Computed values

Calculations on K<sub>2</sub>Ag<sub>4</sub>S<sub>3</sub> in C2/m, no. 12 with r²SCAN yield a mean Bader charge (K) of 0.81 e, a mean Bader charge (Ag) of 0.30 e and a mean Bader charge (S) of -0.94 e.

Calculations on Ba<sub>3</sub>MoO<sub>6</sub> in P2<sub>1</sub>/c, no. 14 with r²SCAN yield a mean Bader charge (Ba) of 1.58 e, a mean Bader charge (Mo) of 2.88 e and a mean Bader charge (O) of -1.27 e.

With r2SCAN+rVV10, we obtain for Na<sub>3</sub>AgCl<sub>6</sub> in P2<sub>1</sub>/c, no. 14 a mean Bader charge (Na) of 0.89 e, a mean Bader charge (Ag) of 0.94 e and a mean Bader charge (Cl) of -0.60 e.

Calculations on PdPtCuGa in F-43m, no. 216 with r²SCAN yield a mean Bader charge (Pd) of -0.30 e, a mean Bader charge (Pt) of -0.80 e, a mean Bader charge (Cu) of 0.32 e and a mean Bader charge (Ga) of 0.79 e.

Calculations on Ba3Bi(BO3)3 in R-3 with r²SCAN yield a mean Bader charge (Ba) of 1.63 e, a mean Bader charge (Bi) of 2.00 e, a mean Bader charge (B) of 2.39 e and a mean Bader charge (O) of -1.56 e.

With r²SCAN, we obtain for Ca<sub>3</sub>Zn<sub>3</sub>In<sub>8</sub> in Immm, no. 71 a mean Bader charge (Ca) of 1.34 e, a mean Bader charge (Zn) of -0.19 e and a mean Bader charge (In) of -0.43 e.

With r²SCAN, we obtain for CrRh in Pmma, no. 51 a mean Bader charge (Cr) of 0.82 e and a mean Bader charge (Rh) of -0.82 e.

With r²SCAN, we obtain for Lu11Y5O24 in C2 a mean Bader charge (Lu) of 2.18 e, a mean Bader charge (Y) of 2.22 e and a mean Bader charge (O) of -1.46 e.